Compound  Symmetry  Case  Method  Isomeric shift of Sb referred to InSb [mm/s]  eQV_zz(Sb) [mm/s]  Electric field gradient (EFG) Vzz at antimony nuclei [×10²¹ V/m²]  Antimony electric field gradient (EFG) asymmetry parameter
BiFeSbO6  No. 147  121Sb Mössbauer spectrum  r²SCAN  7.82  -1.84  4.20  0.00